Calculations on monoclinic HfTiS2Se2 (Pm, no. 6) with r2SCAN+rVV10 (remark: doubtful: the average over energy may be far from the value at the Fermi level itself, and can even change the other way) yield a density of states within about 0.4 eV of the Fermi energy of 0.100 states/eV per atom.